According to PBE, the NiVTe4 (010) surface (P21/m) (5.4 Å thick layer) has a work function of 4.06 eV. At the vdW-DF-cx level, a sheet of MoReS4 (Cm) (1 layer thick) shows a work function of 4.64 eV. According to PBE, the Co2AlSi2 (0001) surface (P-3m1) (18.5 Å thick layer) has a work function of 4.91 eV. At the LDA level, a sheet of ZrSnTe4 (P2/m) (1 layer thick) shows a work function of 5.43 eV.